With r²SCAN, we obtain for neutral hydrogen at an interstitial site in Sn3 Sr5 (space group Fmmm) (32-site supercell) a largest shift of a host atom of 0.207 Å.
With r²SCAN, we obtain for neutral hydrogen at an interstitial site in Cu4 Pd1 Pt4 (space group I4/mmm) (27-site supercell) a largest shift of a host atom of 0.029 Å.
Calculations on neutral carbon at an interstitial site in Co4 Ir1 Nb1 (space group F-43m) (24-site supercell) with r²SCAN yield a largest shift of a host atom of 0.466 Å.
With r²SCAN, we obtain for a neutral vacant oxygen site in rhombohedral double perovskite Ba2BiTaO6 (40-site supercell) a largest shift of a host atom of 0.570 Å.
Calculations on the neutral aluminum self-interstitial in Al1 Pd3 Si4 Sr2 (space group P-4m2) (30-site supercell) with r²SCAN yield a largest shift of a host atom of 2.293 Å.
With r²SCAN, we obtain for the neutral rhodium self-interstitial in Ba2 Rh1 (space group P-3m1) (36-site supercell) (remark: doubtful: the result may have an error that comes from the set-up or the analysis) a largest shift of a host atom of 3.806 Å.
With r²SCAN, we obtain for a neutral vacant oxygen site (3-fold site) in Ca1 In2 O6 Ti1 (space group R3) (40-site supercell) a largest shift of a host atom of 0.441 Å.
With r²SCAN, we obtain for a neutral Au interstitial in Mg5AuZn2 (space group Fmmm) (32-atom cell) a largest shift of a host atom of 1.190 Å.
With r²SCAN, we obtain for a neutral vacant gallium site (site 5 of 6) in As3 Ga6 N2 P1 (space group P1) (24-site supercell) a largest shift of a host atom of 0.368 Å.
With r²SCAN, we obtain for neutral hydrogen at an interstitial site in Cr2 O6 Sc1 V1 (space group R3) (40-site supercell) a largest shift of a host atom of 0.171 Å.
Calculations on neutral nitrogen at an interstitial site in La2 Rh1 Si3 (space group P6/mmm) (24-site supercell) with r²SCAN yield a largest shift of a host atom of 0.329 Å.
With r²SCAN, we obtain for a neutral vacant selenium site (site 4 of 4) in Pb7 S1 Se4 Te2 (space group I4mm) (28-site supercell) a largest shift of a host atom of 0.747 Å.